Calculations on hexagonal SrRh6Si3As (P-6m2) with r2SCAN yield an electric field gradient Vzz at As of 3.13 ×10²¹ V/m², an EFG asymmetry parameter η at the As site of 0.00, a size of the As NMR quadrupolar coupling CQ of 23.6 MHz and a maximum arsenic nuclear quadrupole resonance (NQR) frequency of 11.8 MHz.